At the transition-state theory on optB88-vdW//r2SCAN+rVV10 level, the reaction O-H* + RuO4 → O-RuO3(OH)* at a full inhibitor layer of butyltrihydroxysilane (bound by Si(nBu)(OH)3 + H* → SiC4H11O2* + H2O; 2.8 per nm²), less one molecule per cell, on a-SiO2 (4.1 OH/nm²) (1.45 nm² cell, gas at 10 Pa) (remark: not checked against measurements; one patch of a glass that a learned potential made; the product can fall back, so it assumes a further step that takes 1 s; the slab has a lower form; with estimated vibrations) shows a log10 of the net rate per site in s⁻¹, ignoring competing reactions (150 °C) of -15.5, a log10 of the net rate per site in s⁻¹, ignoring competing reactions (250 °C) of -14.9 and a log10 of the net rate per site in s⁻¹, ignoring competing reactions (350 °C) of -14.4.